| Formula | Case | Functional | Remark | Impurity segregation energy at the most favourable site with respect to a substitutional lattice site in bulk MoSi2 (negative = exothermic) [eV] |
|---|---|---|---|---|
| Cl substituting for Si at the (211) twin boundary in C11b MoSi2 | one solute atom per 0.85 nm² | DFT-PBEsol | not checked against measurements | -1.52 |
| Cl on the Si site at the coincidence interface between tetragonal MoSi2(110) and Ti-terminated TiN(111) | one solute per 0.71 nm² of interface, lattice-matched at 4:9 surface cells with a 0.1° twist, mismatch strain of 0.9% and 0.6% taken up by TiN | DFT-PBEsol | not checked against measurements; an idealized interface, with no sites tried inside the TiN | -1.51 |
| As substituting for Si at the coincidence interface of tetragonal MoSi2(110) with β-Si3N4(0001) | one solute per 0.53 nm² of interface, lattice-matched at 3:1 surface cells with a 29.9° twist, mismatch strain of 3.1% and 2.8% taken up by Si3N4 | DFT-r2SCAN | not checked against measurements; an idealized interface, with no sites tried inside the Si3N4 | -0.98 |